First-principles data

When the elementary step CH2CHCO* + O* → CHCHCO* + OH* on Ru(0001) is calculated with RPBE//rev-vdW-DF2, the activation energy Ea (reference: reactants adsorbed separately) is 1.46 eV.
We ran optB88-vdW//rev-vdW-DF2 on the elementary step cyclo[CH(O)CHCHCHCHCH]* + O* -> cyclo[CCHCHCH(O)CHCH]* + OH* on the Mo(110) surface (remark: the same calculation in rev-vdW-DF2 missed its lab check) and found that its activation energy Ea (reference: reactants adsorbed separately) is 1.76 eV.